Calculated properties

1. β-TeO3, at 6 GPa: PBEsol (remark: without LO-TO splitting) highest-frequency Γ mode without LO–TO splitting 822 cm-1
2. chalcopyrite MgSiN2 (I-42d), +4.5% uniaxial strain along [110], other dimensions held: PET-OMat-S (machine-learned potential) strain energy per atom 19.89 meV atom⁻¹, axial stress under uniaxial loading (tensile positive) 12.61 GPa
3. CsAuMgTe2 (Cmme), +3% biaxial strain in the (010) plane: SevenNet-0 (machine-learned potential) (remark: without LO-TO splitting) highest-frequency Γ mode without LO–TO splitting 232 cm-1
4. Cs2SrCaAs2 (P-4m2): r²SCAN volume per atom 39 Å³/atom
5. KNa2Au3P2 (R-3m), +1.5% shear strain between [1-100] and [0001]: HLE17 calculated bandgap energy 1.4 eV
6. VIrAl2 (P4/mmm): RPA@r²SCAN formation enthalpy -0.5 eV atom⁻¹
7. Sc2Ni2Si (Immm), -0.75% biaxial strain in the (001) plane: r²SCAN maximum first-shell bond length around nickel 2.762 angstrom, lattice strain Δd/d_0 of the (001) planes 0.773 %
8. HfMoGe2 (Imm2): PBEsol minimum optical phonon frequency ω_min at the Γ point (imaginary modes negative) 95.66 cm-1